HfNb2N in P4/nmm, +2% biaxial strain in the (001) plane; PBEsol; lowest ω<sub>opt</sub>(Γ) (< 0 if imaginary): 74.79 1/cm